Calculated properties

| compound | symmetry | functional | result |
|---|---|---|---|
| GaNa3Ni2O6 | C2/m, monoclinic | r2SCAN+U | calculated electronic band gap 0.82 eV |
| ordered Hf0.25Zr0.75C | Pm-3m, cubic | r2SCAN meta-GGA | imaginary dielectric function ε_2 (interband only) at 0.5 eV 31; imaginary dielectric function ε_2 (interband only) at 0.75 eV 32; imaginary dielectric function ε_2 (interband only) at 1 eV 25; imaginary dielectric function ε_2 (interband only) at 1.25 eV 20; imaginary dielectric function ε_2 (interband only) at 1.5 eV 18; imaginary dielectric function ε_2 (interband only) at 2 eV 15 |
| ScCoSb | F-43m | r2SCAN meta-GGA | real part of the dielectric function at 633 nm 11; optical dielectric constant (imaginary part, 633 nm) 11 |
| C12H8CuN6O7 | C2/c, monoclinic | r2SCAN+rVV10 shifted to the HSE06 gap | long-wavelength limit of the optical refractive index n_∞ 1.77; electronic dielectric constant 3.14; index of refraction at 589 nm 1.81; zero-frequency electronic birefringence Δn(0) 0.341; birefringence at 589 nm 0.373; V-number 24 |
| Mn4NbNi15 | P4/mmm, tetragonal | r2SCAN meta-GGA | 4d-projected local density of states at the Fermi level per eV per niobium atom 0.40; 3d-projected local density of states at the Fermi level per eV per manganese atom 0.14; 3d-projected local density of states at the Fermi level per eV per nickel atom 0.47 |
| AlMnSe5Sr2 | Cmc21, orthorhombic | r2SCAN+rVV10 | density of electronic states at ε_F 0.38 per eV per atom |
| Au2In3Sn | R3m | r2SCAN meta-GGA | ΔH_f -0.25 eV per atom |
| BaCl6PbTl2 | P21/c, monoclinic | r2SCAN+rVV10 | Tl-site V_zz -5.06 ×10²¹ V/m²; η_Q(Tl) 0.98; Ba-site V_zz 3.79 ×10²¹ V/m²; η_Q(Ba) 0.58; magnitude of e²qQ/h at the Ba site 21.6 MHz; Ba NQR frequency ν_NQR (highest line) 11.4 MHz |